crystal & symmetry & case & theory & remark & result \\
\hline
Si & Fd-3m, no. 227 & ordered alloy with carbon at a site fraction x = 1/8 on the silicon sublattice, cell formula Si$_7$C, SG P-43m, charge 0, tensile axis [111], other σ$_{ij}$ = 0 & HSE06 on r²SCAN geometries & not checked against measurements; earlier instabilities weren't tested & theoretical tensile strength (estimated at the strain of the r2SCAN stress peak) 20.4 GPa \\
amorphous InGaZnO$_4$ with a low mass density of 5.53 g cm⁻³ & - & O atom (neighbours In at 2.15 Å (which has 6 O), In at 2.22 Å (6 O), Zn at 2.26 Å (3 O), In at 2.45 Å (5 O), In at 2.46 Å (6 O); 2.69 Å from the defect) at an O vacancy holding one H (charge 0; as H on metal; the missing O was bonded to 1 In and 2 Zn; nearest metals Zn at 1.3 Å, Zn at 2.1 Å, In at 2.1 Å, Ga at 3.1 Å and Zn at 3.7 Å) & HSE06 on r²SCAN geometries & a learned potential made the glass; it may ionize in a larger cell; this form is never the stable one in HSE06 & spin-up minus spin-down s-electron count in the atomic PAW sphere 0.017 electrons; p-orbital spin population in the atom's PAW sphere 0.084 electrons \\
rhombohedral LaAlO$_3$ & R-3c, no. 167 & complex of a nitrogen substitutional on oxygen and a magnesium substitutional on aluminum (N$_{\mathrm{O}}$–Mg$_{\mathrm{Al}}$), charge +3, C1 symmetry, local vibrational mode: the 2nd highest of 2 found about its light atoms, mainly a stretch of O-N & r2SCAN & its lab check passed, but had no case like this; the defect has a further local mode, which wasn't calculated & change in harmonic vibrational frequency on ¹⁵N labelling of the ¹⁴N atom of the defect -18.4 cm^-1; ¹⁶O → ¹⁸O isotope shift of the harmonic frequency for an O atom 1.37 Å from the defect N atom -16.7 cm^-1 \\
gaseous HfCl3(acac)⁻ & - & doublet, anion of: (acetylacetonato)trichlorohafnium & ωB97X-D3(BJ) & - & shortest Hf–Cl bond length (central atom to ligand) 2.414 Å; longest Hf–Cl distance from the central atom to a ligand 2.465 Å; shortest Hf–O bond length (central atom to ligand) 1.981 Å; longest Hf–O distance from the central atom to a ligand 2.004 Å; smallest Cl–Hf–Cl bond angle 92 deg; maximum Cl–Hf–Cl valence angle 119 deg \\
M-phase (P21/c) ZrO$_2$ (001) film with 6 layers of metal ions and vacuum on both sides & - & 2 substitutional (NH)_O per 27 Å² of each surface & r²SCAN+rVV10 & the same calculation in HSE06 missed its lab check; sensitive to the arrangement of H; the k-mesh can miss a band edge & average bulk-referenced IP of the two surfaces 5.90 eV \\
Ta(CH$_3$)$_3$Cl$_2$* → Ta(CH$_3$)$_2$Cl$_2$* + CH$_3$* on Si-terminated TaSi$_2$(10-12) & - & - & RPBE//rev-vdW-DF2 & this method puts whole depositions too far uphill; the surface itself rearranges & Δ$_r$E for separately adsorbed species -1.20 eV \\
reaction of HF with GeH$_2$(OH)(GeH$_3$) in water to give GeH$_4$ and GeH$_2$F(OH) & - & in pure water, 1 M undissociated molecules, continuum solvation only & DLPNO-CCSD(T)/CBS//B3LYP-D4 plus ωB97M-V/SMD solvation & checked against only a few measurements; the continuum hydrates HF too weakly & Δ$_r$G(25 °C) -41.9 kJ mol⁻¹ \\
a-HfO$_2$ (6.7 OH/nm²) & - & reaction MoCl5 → MoCl4* + Cl* at a full inhibitor layer of (dimethylamino)trimethylsilane (bound by SiMe3(NMe2) + H* → SiC3H9* + C2H7N; 2.5 per nm²), less one molecule per cell,, 1.19 nm² slab cell, gas phase at 10 Pa & transition-state theory on rev-vdW-DF2//r²SCAN+rVV10 & not checked against measurements; one patch of a glass that a learned potential made; with estimated vibrations & log10(k/s⁻¹) from the adsorbed state at 400 °C 0.5 \\